Simulation summary

ordered Ga0.75Al0.25P (space group P-43m, cubic), substitutional hydrogen on the phosphorus site, atomically ordered alloy by r2SCAN => number of unpaired electrons in the +2 charge state 0.0, number of unpaired electrons in the 0 charge state 0.0, number of unpaired electrons in the -1 charge state 1, number of unpaired electrons in the -2 charge state 0.0, H local moment for q = -1 (PAW sphere) 0.00 μ_B